orthorhombic ZrTi2N3 (Immm), uniaxially strained by -3% along [010], zero transverse strain; PET-MAD-S 1.6 (machine-learned potential); elastic strain energy 17.57 meV atom⁻¹; uniaxial normal stress (compression negative) -18.70 GPa
tetragonal LaAgTa2O7 (I-4m2), [110] axis strained uniaxially by -1%; PBE; volume per atom 15 A^3/atom